First-principles data

Q: What does r2SCAN+rVV10 give for Cs3Sn2I5Cl2 (space group I4/mmm)?
A: The E_form is -1.3 eV per atom.